Calculated properties

AcAlN2 [P2_1/c], (100) surface
functional: r²SCAN+rVV10
surface energy: 1.2 J/m²

anion-first GaP/Si7Ge interface with Si7Ge under +1% strain
functional: GGA-PBEsol
barrier layer strain (absolute value): 1.49 %